Computed values

- Al7BN8 in Cm, Y on B's site, an ordered alloy: DD-RSH-CAM (remark: this charge state isn't settled) closest yttrium–nitrogen distance, charge state +1 2.17 angstrom, off-centre displacement of the Y atom at charge +1 0.16 angstrom, closest yttrium–nitrogen distance, charge state 0 2.19 angstrom, off-centre displacement of the Y atom at charge 0 0.18 angstrom, closest yttrium–nitrogen distance, charge state -2 2.18 angstrom, off-centre displacement of the Y atom at charge -2 0.17 angstrom